First-principles data

Task: estimate the DFT-r2SCAN result for silver replacing germanium (Ag<sub>Ge</sub>) in Fe<sub>3</sub>Ge (space group No. 225) (substituted fraction x = 1/8).
Answer: substitution energy 1.8 eV

Q: What does mBEEF give for manganese replacing cadmium (Mn<sub>Cd</sub>) in Cd<sub>2</sub>GeAs<sub>4</sub> (space group No. 62) (substituted fraction x = 1/8) (remark: doubtful: it includes the strain energy of another functional's geometry)?
A: The substitution energy is 0.0 eV.

Task: estimate the DFT-PBEsol result for Y substituting for Ba in BaTi2HfO6 (space group Pmn21) (1 in 4).
Answer: substitution energy -0.6 eV

Q: What does DFT-PBEsol give for sulfur replacing selenium (S<sub>Se</sub>) (site 1 of 2) in ZnY<sub>4</sub>Se<sub>3</sub> (space group No. 139) (substituted fraction x = 1/12)?
A: The substitution energy is -0.5 eV.